Calculated properties

Crystal & Case & Theory & Remark & Result \\
\hline
gaseous P(OMe)2 & name: dimethoxophosphorus & G0W0@ωB97X-D3(BJ)//ωB97X-D3(BJ) & not checked against measurements & ionization energy of occupied level 19, counted from the highest, degenerate levels grouped 31.4 eV; ionization energy of occupied level 20, counted from the highest, degenerate levels grouped 32.3 eV \\
the aqueous cleavage of the Si-Si bond of SiH2(SiH3)-SiH3 (a cluster model of silicon) by OH⁻ & 4 further explicit waters, etchant at 1 mol/L, associative path & PBE0-D3(BJ)/SMD//B3LYP-D4 & this method missed its lab check; the change with temperature is unreliable & log10 of the per-bond transition state theory rate in s⁻¹ at 80 °C in 1 M etchant 2.3 \\
non-crystalline Ga-Zn oxide of metal composition Ga:Zn = 2:1 & O atom (bonded to 2 Ga and 1 Zn; 2.80 Å from the defect) at an O vacancy holding two H (charge +2; as one H on metal and a hydroxyl; the missing O was bonded to 2 Ga and 1 Zn; nearest metals Ga at 1.8 Å, Ga at 1.9 Å, Zn at 3.2 Å, Ga at 3.4 Å and Ga at 3.5 Å) & HSE06 on r2SCAN geometries & such values missed their lab check; a learned potential made the glass & ¹⁷O C_Q 4.25 MHz \\
Si2N2O on Si(001) & N atom (bonded to 3 Si at 1.69 to 1.78 Å; 4.3 Å from the defect's centre; 1.7 Å into the amorphous Si2N2O from the interface) at an N vacancy (charge +1; 0.7 Å into the amorphous Si2N2O from the interface) in a stack & PBEsol ΔSCF on HSE06 geometries & atoms' shifts narrowly missed their lab check; one small model of the interface; atoms move off their sites; not converged with the cell's size & core-level shift (CLS) of N 1s from its mean binding energy inside the pristine (defect-free) amorphous Si$_{2}$N$_{2}$O -0.19 eV; initial-state part of ΔE$_{B}$(N 1s) w.r.t. the mean E$_{B}$ of interior sites in amorphous Si$_{2}$N$_{2}$O with the defect absent 0.01 eV \\
vapor-phase elimination of atomic Cl from LaCl$_{2}$(NiPr$_{2}$) to give LaCl(NiPr$_{2}$) & - & ωB97M-V//ωB97X-D3(BJ) & not checked against measurements & BDE at 0 K 5.47 eV \\
non-crystalline In-Zn oxide of metal composition In:Zn = 5:1 & O atom (bonded to 4 In at 2.15 to 2.32 Å), non-defective cell, melt-quench realization 6 & r2SCAN & such values missed their lab check; a learned potential made the glass & ¹⁷O C_Q 1.79 MHz; electric field gradient asymmetry parameter 0.57 \\
thermal ALD of CoSi on Co/Si-terminated CoSi(100) from Co(iPr-amd)2, then SiH$_{3}$N(CH$_{3}$)$_{2}$ & doses: 10 Pa for 2 s then 100 Pa for 10 s, with 5 s purges, iPr-amd: N,N'-diisopropylacetamidinate & a mean-field microkinetic model on optB88-vdW//rev-vdW-DF2 (worse than guessing on published processes) & this model missed its lab check; growth from the precursor alone may be false; the precursor already loosens a ligand as it lands; the model has no sink for the precursor's carbon, so any that stays limits growth; no growth of CoSi, with solid Si3N4 favoured; that may be false, as this functional puts deposition too far uphill; not yet steady & net number of Co atoms deposited per unit area per cycle at 100 °C 0.0054 atoms/nm²; net number of Si atoms deposited per unit area per cycle at 100 °C 0.011 atoms/nm² \\
amorphous In-Ga-Zn-O (In:Ga:Zn = 2:1:1) & Ga atom (with a share of the trapped electrons; neighbours O at 1.85, 1.85 and 1.99 Å; nearest metal Ga at 2.41 Å; 1.76 Å from the defect) at an O vacancy with one H 2.2 Å away (charge -1; as H on metal; the missing O was bonded to 1 In and 2 Ga; the metals nearest to the vacant site are Ga at 1.0 Å, Ga at 1.8 Å, In at 2.7 Å, In at 3.0 Å and Zn at 3.4 Å) & r2SCAN & a learned potential made the glass; metals trap two of the electrons, and in HSE06 such forms are almost never as stable as charge +1 & change in atomic-sphere s occupancy Δn$_{s}$ (same atom, with the defect minus without) 0.08 \\